Q: What does r2SCAN give for an Y2IrNi(100) slab (space group No. 11) (5.2 Å thick layer)?
A: The density of states within about 0.2 eV of the Fermi level is 0.651 states/eV per atom.

Q: What does HSE06+D3(BJ) give for an atomically thin sheet of Hf3TaS2Se6 (space group No. 10) (1L) (remark: doubtful)?
A: The density of states within about 0.2 eV of the Fermi level is 0.253 states/eV per atom.

Task: estimate the PBEsol result for a Mo2Pd3(110) slab (space group No. 139) (5.8 Å thick layer).
Answer: density of states within about 0.2 eV of the Fermi level 1.133 states/eV per atom

Q: What does HSE06 give for a ScIrGa(001) slab (space group No. 62) (11.2 Å thick layer)?
A: The density of states within about 0.2 eV of the Fermi level is 0.399 states/eV per atom.

Task: estimate the MGGAC result for the (110) surface of Sr5Ca2 (space group C2/m) (10.6 Å film).
Answer: density of states within about 0.2 eV of the Fermi level 1.056 states/eV per atom

Q: What does vdW-DF2 give for a RhPt2Bi4(001) slab (space group No. 12) (6.1 Å thick layer) (remark: doubtful)?
A: The density of states within about 0.2 eV of the Fermi level is 0.731 states/eV per atom.

Task: estimate the r2SCAN result for SrCuZn3 (space group Cmcm).
Answer: density of states within about 0.2 eV of the Fermi level 0.531 states/eV per atom

Task: estimate the LDA result for a sheet of PdSeS (space group P3m1) (3 layers).
Answer: density of states within about 0.2 eV of the Fermi level 0.366 states/eV per atom

Task: estimate the optB86b-vdW result for a Mg4PtCu(100) slab (space group No. 97) (12.8 Å thick layer) (remark: doubtful).
Answer: density of states within about 0.2 eV of the Fermi level 0.353 states/eV per atom

Task: estimate the PBEsol result for the (010) surface of BaPtAuBiSb (space group P21/m) (7.2 Å film) (remark: doubtful).
Answer: density of states within about 0.2 eV of the Fermi level 0.642 states/eV per atom

Task: estimate the HSE06 result for CaPt6B2 (space group No. 191).
Answer: density of states within about 0.2 eV of the Fermi level 0.242 states/eV per atom

Q: What does PBEsol give for a TiTaNiAu(110) slab (space group No. 99) (9.0 Å thick layer)?
A: The density of states within about 0.2 eV of the Fermi level is 0.834 states/eV per atom.

Q: What does SOGGA give for a CoNiCuAl3(110) slab (space group No. 99) (4.1 Å thick layer)?
A: The density of states within about 0.2 eV of the Fermi level is 0.760 states/eV per atom, the spin polarisation near the Fermi level is -26.56 % and the largest spin moment on one atom is 0.495 μB.

Task: estimate the vdW-DF2 result for a Ba2SrZn(110) slab (space group No. 99) (8.5 Å thick layer).
Answer: density of states within about 0.2 eV of the Fermi level 1.358 states/eV per atom

Task: estimate the r2SCAN result for the (100) surface of InSnBi (space group I4mm) (7.2 Å film) (remark: doubtful).
Answer: density of states within about 0.2 eV of the Fermi level 0.319 states/eV per atom

Q: What does LDA give for a Ti5ZnSb2(100) slab (space group No. 140) (10.4 Å thick layer)?
A: The density of states within about 0.2 eV of the Fermi level is 1.200 states/eV per atom.

Q: What does r2SCAN give for an Ir3Se2Te4(110) slab (space group No. 12) (15.4 Å thick layer)?
A: The density of states within about 0.2 eV of the Fermi level is 0.291 states/eV per atom.

Q: What does rMS-RPBEl give for a sheet of FeNiSe4 (space group C2/m) (1 layer)?
A: The density of states within about 0.2 eV of the Fermi level is 0.344 states/eV per atom, the spin polarisation near the Fermi level is -43.59 % and the largest spin moment on one atom is 1.569 μB.

Q: What does PBEsol give for Au2Pd3Sn2 (space group No. 12)?
A: The density of states within about 0.2 eV of the Fermi level is 0.311 states/eV per atom.

Task: estimate the vdW-DF3-opt2 result for MgScIrNi (space group F-43m).
Answer: density of states within about 0.2 eV of the Fermi level 0.380 states/eV per atom and mean Fermi velocity 4.209 10⁵ m/s

Task: estimate the HSE06 result for a L21 TiPd2In(110) slab (9.0 Å thick layer).
Answer: density of states within about 0.2 eV of the Fermi level 0.547 states/eV per atom

Q: What does PBEsol give for the (100) surface of Sr2CaZn9 (space group C2/m) (4.5 Å film) (remark: doubtful)?
A: The density of states within about 0.2 eV of the Fermi level is 0.735 states/eV per atom.

Task: estimate the MS1 result for MnIr3 (space group No. 187).
Answer: density of states within about 0.2 eV of the Fermi level 0.840 states/eV per atom and mean Fermi velocity 4.883 10⁵ m/s

Task: estimate the rVV10 result for a sheet of WReSSe3 (space group Pmn21) (1 layer) (remark: doubtful: the cells may differ in a second way, such as a distortion that only some of them made, so their differences needn't come from the stated change).
Answer: density of states within about 0.2 eV of the Fermi level 0.453 states/eV per atom